Calculations on schafarzikite-type NiSb2O4 with r²SCAN+U yield an average frequency weighted by the Ni partial VDOS of 224 cm-1, an average frequency weighted by the Sb partial VDOS of 164 cm-1 and an average frequency weighted by the O partial VDOS of 424 cm-1. With r2SCAN, we obtain for Lu2GeO5 (P21/c) a pressure shift rate of the highest-frequency vibrational mode of 3.8 cm-1/GPa, a Gruneisen parameter of the highest phonon mode of 0.56 and a modulus of volume elasticity of 126 GPa. With r2SCAN, we obtain for Sc(H2PO4)3 (R3c) a square root of the per-axis mean-square displacement (MSD) of Sc at 298 K of 0.083 Å, a square root of the per-axis mean-square displacement (MSD) of H at 298 K of 0.205 Å, a square root of the per-axis mean-square displacement (MSD) of P at 298 K of 0.108 Å and a square root of the per-axis mean-square displacement (MSD) of O at 298 K of 0.155 Å. With r2SCAN, we obtain for TaPd2 (Immm) (at 300 K) (remark: metallic, and in good metals electrons carry most of the heat; the lattice part leaves out scattering by electrons, so may be too high) an electronic thermal conductivity κ_e at 300 K estimated using the Wiedemann-Franz law of 47 W/(m·K), a κ_lat (a axis) of 12 W/(m·K), a b-axis lattice thermal conductivity of 12 W/(m·K) and a lattice thermal conductivity along the c axis of 8.8 W/(m·K).